{"compound": "rock-salt silver chloride", "system": "(001) in-plane biaxial strain of +1%", "method": "DFT (LDA)", "density [g/cm³]": 6.132, "nearest-neighbor distance averaged over all atoms [Å]": 2.650, "distance from silver to the closest atom in its first coordination shell [Å]": 2.650, "maximum distance from Ag to its first-shell neighbors [Å]": 2.706, "relative change in the (001) interplanar spacing [%]": -1.095, "experiment": "unstrained AgCl (face centered cubic, Fm-3m): density = 5.56 g/cm³"}
{"compound": "InGa3Al2N6", "space_group": "P-4m2", "method": "r2SCAN+D3(BJ)-ATM", "calculated electronic band gap [eV]": 1.9}